Calculated properties

| formula | symmetry | theory | volume [Å³/atom] |
|---|---|---|---|
| Si2N3H | Cmc21 | HSE06 | 10 |
| ZrMgLu2O6 | Cmc2_1 | HSE06 | 12 |